DFT results

N12-SX run on Ca2Cu2PAs (P-6m2), (11-20) surface, 6.1 Å film (remark: doubtful: it includes the strain energy of another functional's geometry) finished: γ_surf = 1.18 J m-2
WC run on Y2RhAl4Ge2 (I4/mmm), (100) surface, 4.2 Å film (remark: doubtful: it includes the strain energy of another functional's geometry) finished: γ_surf = 1.52 J m-2